DFT results

DFT (PBEsol) gives a neutral Cl-on-Br antisite in K2BrCl in P4/mmm (32-atom cell, from the pure elements) a defect formation energy of -0.29 eV.

DFT (r2SCAN) predicts that a neutral Cu-site vacancy in orthorhombic lanthanum cuprate (28-atom cell, from the pure elements) (remark: doubtful: it includes the strain energy of another functional's geometry) has a defect formation energy of 1.16 eV.

WC gives a neutral O vacancy (site 3 of 3) in Si2GeO6 in C2 (54-atom cell, from the pure elements) (remark: doubtful: it includes the strain energy of another functional's geometry) a defect formation energy of 5.13 eV.

DFT (PBE) predicts that a neutral Hf-on-Zr antisite defect in Hf3ZrN4 in No. 8 (40-atom cell, from the pure elements) has a defect formation energy of 0.11 eV.

PBE+D3(BJ) predicts that a neutral S-site vacancy (next to 3 Ti) in TiSnS4 in No. 164 (24-atom cell, from the pure elements) has a defect formation energy of 2.61 eV.

DFT (r2SCAN) gives a neutral O-site vacancy (site 1 of 2) in PbSb2O3S3 in No. 8 (27-atom cell, from the pure elements) a defect formation energy of 2.91 eV.

optB88-vdW gives a neutral Mn self-interstitial in MnGa4 in No. 229 (30-atom cell, Mn-rich) (remark: doubtful: it includes the strain energy of another functional's geometry) a defect formation energy of 1.12 eV.

rVV10 predicts that a neutral W-on-S antisite (site 2 of 6) in W2MoS6 in Cm (36-atom cell, from the pure elements) has a defect formation energy of 6.02 eV.

DFT (PBEsol) gives a neutral O self-interstitial in PbZr3O4F6 in No. 225 (28-atom cell, from the pure elements) a defect formation energy of 3.16 eV.

DFT (PBEsol) predicts that neutral interstitial O in 4H-silicon carbide (under -0.75% of biaxial strain in the (0001) plane, 32-atom cell, C-rich) (remark: doubtful: it includes the strain energy of another functional's geometry) has a defect formation energy of 0.84 eV.

MACE-MPA-0 (machine-learned potential) predicts that a neutral W-on-Se antisite defect in 2H-tungsten diselenide (24-atom cell, W-rich) (remark: doubtful: it includes the strain energy of another functional's geometry) has a defect formation energy of 3.83 eV.

DFT (PBE) gives a neutral O-site vacancy (site 1 of 3) in BaSrRu2O6 in No. 44 (30-atom cell, from the pure elements) a defect formation energy of 3.33 eV.

DFT (PBEsol) gives a neutral As vacancy (next to 4 In) in In5GaP4As2 in P1 (24-atom cell, from the pure elements) a defect formation energy of 2.24 eV.

DFT (PBEsol) predicts that a neutral Si-on-Ti antisite defect in TiNb2TaSi4 in No. 25 (32-atom cell, from the pure elements) has a defect formation energy of 1.87 eV.

PBE+D3(BJ) gives a neutral S-site vacancy (site 4 of 5) in Mo4S5Se3 in No. 156 (36-atom cell, from the pure elements) a defect formation energy of 3.35 eV.

PBE+D3(BJ) predicts that a neutral Se-site vacancy in ZrSnS3Se in No. 156 (24-atom cell, from the pure elements) has a defect formation energy of 3.41 eV.

PET-OMAD-S (machine-learned potential) gives a neutral As self-interstitial in gray arsenic (32-atom cell, from the pure elements) (remark: doubtful: it relaxed to a cell whose proportions differ from the given one's by over 8%) a defect formation energy of 2.79 eV.

rSCAN gives a neutral In vacancy (site 2 of 2) in In2Al2BAs5 in P1 (30-atom cell, from the pure elements) (remark: doubtful: it includes the strain energy of another functional's geometry) a defect formation energy of 3.21 eV.

DFT (PBEsol) gives a neutral Al-site vacancy (site 3 of 3) in D023 zirconium trialuminide in No. 139 (40-atom cell, Al-rich) a defect formation energy of 1.94 eV.

PET-OMat-S (machine-learned potential) predicts that a neutral Os-site vacancy in vacancy-ordered double perovskite potassium hexabromoosmate (36-atom cell, from the pure elements) has a defect formation energy of 2.74 eV.

SevenNet-l3i5 (machine-learned potential) predicts that a neutral Sc self-interstitial in ScYN2 in No. 123 (32-atom cell, from the pure elements) has a defect formation energy of 4.33 eV.

DFT (r2SCAN) gives a neutral Ge-site vacancy (next to 2 Ge, 3 Si, 2 Ta and 3 W) in Ta2W2Ge3Si5 in No. 6 (24-atom cell, from the pure elements) a defect formation energy of 2.18 eV.

optB88-vdW gives a neutral W vacancy in WCu in P4/mmm (under -3% of biaxial strain in the (001) plane, 32-atom cell, W-rich) (remark: doubtful: it includes the strain energy of another functional's geometry) a defect formation energy of 0.54 eV.

DFT (PBEsol) gives a neutral Sb-on-Ga antisite in GaAl2As2Sb in P3m1 (24-atom cell, from the pure elements) (remark: doubtful) a defect formation energy of 1.85 eV.